DFT results

additional gallium atom in the amorphous Ru₅₀Ti₅₀ matrix, seeded in the largest open-volume sites and relaxed, site-averaged | RPBE on r2SCAN geometries (remark: the same calculation in r2SCAN missed its lab check; a learned potential made the glass; single hops understate the barrier to diffusion) | activation energy of the lowest-barrier elementary jump: 1.12 eV
a-SiO₂ with 4.1 surface OH sites per nm², band of the bend of OH bonded to Si (mixed with the Si-O stretch of OH bonded to Si; the lower in wavenumber of 2 such; one mode per cell) at the reacting site before the step O-H* + O-Hf(C5H5)(NMe2)2* → (O)2Hf(C5H5)(NMe2)* + HNMe2 (earlier: HfCp(NMe2)3 binds at O-H and loses NMe2 as HNMe2), in-plane cell area of 1.5 nm² | PBEsol (remark: such values missed their lab check in r2SCAN+rVV10; one small patch, and a learned potential made the glass) | vibrational frequency in the harmonic approximation: 1070 1/cm
gaseous Sb(SiMe3)Cl2⁻, doublet, anion of: dichloro(trimethylsilyl)antimony | ωB97X-D3(BJ) | stockholder (Hirshfeld) charge on Sb: 0.06 e | sum of Hirshfeld atomic charges over the trimethylsilyl ligand: -0.20 e | lowest net atomic charge on Cl from Hirshfeld population analysis: -0.43 e | most positive chlorine Hirshfeld atomic charge: -0.42 e | integrated spin density on the Sb atom (Hirshfeld partitioning): 0.81 | Hirshfeld α−β population on the trimethylsilyl ligand: 0.08
non-crystalline In-Ga oxide of metal composition In:Ga = 1:1, O atom (bonded to 2 In and 2 Ga; 2.23 Å from the defect) at an O vacancy (charge +2; the missing O was bonded to 1 In and 2 Ga; nearest metals In at 2.2 Å, Ga at 2.4 Å, Ga at 2.8 Å, In at 2.9 Å and In at 3.4 Å) | r²SCAN (remark: such values missed their lab check; a learned potential made the glass; includes a lasting rearrangement of the glass) | oxygen-17 quadrupolar coupling C_Q: -2.63 MHz | asymmetry parameter of the nuclear quadrupole interaction: 0.77
rutile GeO₂ (P4₂/mnm, no. 136), Sb_{Ge}-V_{Ge} associate, charge -2, spin 1/2, about C1 symmetry, nucleus: Ge with 6 O at 1.74 to 1.96 Å, 1.91 Å from the atom with the most spin | PBEsol on HSE06 geometries (remark: the isotropic part lacks core polarization) | isotropic ⁷³Ge hyperfine constant: 11.8 MHz | ⁷³Ge anisotropic hf coupling A_aniso (A∥ = A_iso + 2A_aniso): 0.19 MHz
surface reaction SiCl₂_ad → SiCl_ad + Cl_ad on Si-terminated Mo₃Si(110) in the presence of 11.8 coadsorbed O per nm², in-plane cell area 1.35 nm² | optB88-vdW//rev-vdW-DF2 (remark: the same calculation in rev-vdW-DF2 missed its lab check on clean surfaces' barriers; the layer has a lower arrangement that the search missed; the saddle has no imaginary mode on a rigid slab; the surface itself rearranges; the layer rearranges into a higher form than its reference, and a lower one may exist; any barrier to entering the layer is left out) | transition-state level on the energy profile, with the gas-phase reactant as zero: -1.39 eV
polar orthorhombic HfO₂ (Pca2₁, no. 29), Si_{Hf}-Ta_{Hf} associate, charge -2, spin 1/2, about C1 symmetry, nucleus: O with 2 Hf at 2.01 to 2.21 Å and 1 Ta at 2.09 Å, 2.09 Å from the atom with the most spin | r2SCAN on HSE06 geometries (remark: the electron may be partly the host's own) | local spin population from Voronoi analysis: 0.031 electrons
O vacancy with added 2 H near the interface of SiO2 on the polar faces of 4H-SiC, d = 3.1 Å into a-SiO₂ from interface 1, 4H-SiC(0001) Si face / a-SiO₂ | HSE06 (remark: one site in one model; not checked against measurements) | energy required to remove 2 H as free atoms, with the charge staying at +2: 6.16 eV | binding energy (positive if bound) relative to 2 free H atoms (Fermi level at the VBM of 4H-SiC): 6.16 eV